formula; symmetry; functional; DOS near EF (about ±0.4 eV) [states/eV per atom]
HfTi3Si8; Amm2, No. 38; r2SCAN+rVV10; 0.259